Calculated properties

r2SCAN run on TiAl3 (space group I4/mmm), Ar bound to the Ti vacancy, Ar coordinated by 12 Al finished: lowest of the three local vibrational mode energies of Ar (host atoms fixed) = 19 meV, ħω_2 of Ar in the frozen host (ω1 ≤ ω2 ≤ ω3) = 24 meV, highest vibrational mode energy ħω of Ar (host atoms fixed) = 24 meV
r2SCAN run on Ru (space group P63/mmc), Ar(i) defect, lowest-energy site, Ar coordinated by 4 Ru finished: lowest of the three local vibrational mode energies of Ar (host atoms fixed) = 50 meV, ħω_2 of Ar in the frozen host (ω1 ≤ ω2 ≤ ω3) = 50 meV, highest vibrational mode energy ħω of Ar (host atoms fixed) = 57 meV